Calculated properties

VMg$_{15}$ (P$\bar{6}$m2, No. 187) by DFT (r2SCAN) => bulk modulus 42 GPa
Zn$_{3}$La$_{4}$O$_{9}$ (Pnma, No. 62) by DFT (r2SCAN) => bulk modulus 107 GPa
Mg6Ni2In (Immm) by DFT (r2SCAN) => bulk modulus 50 GPa
Ni$_{2}$CaF$_{6}$ (P$\bar{3}$1m, No. 162) by r2SCAN+U => bulk modulus 88 GPa
AgGaP2S6 (C2) by r2SCAN+rVV10 => bulk modulus 35 GPa
SnInIrCa (Amm2, No. 38) by DFT (r2SCAN) => bulk modulus 81 GPa
Au$_{5}$Cu$_{2}$Pd$_{5}$ (C2/m, No. 12) by DFT (r2SCAN) => bulk modulus 168 GPa
Y5Ni2Sb (I4/mcm) by DFT (r2SCAN) => bulk modulus 67 GPa